Computed values

With HSE06, we obtain for silicon(II) sulfide [Pnma] a calculated band gap of 0.36 eV.
Calculations on barium tin telluride (Ba2SnTe3) [C2/m] (temperature: 600, bands: hse06, carriers: electrons, doping: 19) with AMSET without the carriers' screening of phonons (r2SCAN's bands fitted to HSE06's, with spin-orbit coupling) yield a Seebeck coefficient with 10¹⁹ electrons per cm³ at 600 K by AMSET of -382 μV/K, a peak power factor with electrons at 600 K by AMSET of 7.9 μW/(cm K²), a peak power factor with electrons at 600 K by AMSET along the best axis of 9.7 μW/(cm K²), a ratio of the best axis's peak power factor with electrons at 600 K by AMSET to the worst axis's at that doping of 1.5 and a peak figure of merit with electrons at 600 K for an assumed lattice of 0.37.
Calculations on barium iron oxide (Ba2FeO4) [P21/c] with r2SCAN yield a volume of 16.9 Å³ per atom.
Calculations on double perovskite Sr2CaWO6 [P21/c] with r2SCAN+rVV10 yield a bulk modulus of 132 GPa.
With r2SCAN, we obtain for Ca2BN [P21/c] a density of 2.30 g/cm³, an energy above competing phases of 115 meV/atom, a cohesive energy of 4.51 eV/atom and a states at Fermi level of 0.23 per eV per atom.
Calculations on AuCu3-type ScIn3 with r2SCAN yield a net moment of 0.00 μB per atom.
With r2SCAN, we obtain for the (110) surface plane of radium vanadium selenide (RaVSe3) [Cmc21] an ionization potential of 4.00 eV.
Calculations on Zn2GeS4 (101) [I-42m] with r2SCAN yield an ionization potential of 6.54 eV.